Calculated properties

| crystal | symmetry | case | method | mean nearest-neighbour distance [Å] | out-of-plane distance between the outermost atoms [Å] | lattice parameter a [Å] | lattice constant b [Å] |
|---|---|---|---|---|---|---|---|
| TaMoS4 | Pm | 2D form, 1-layer | PBE+D3(BJ) | 2.428 | 3.138 | 3.246 | 5.628 |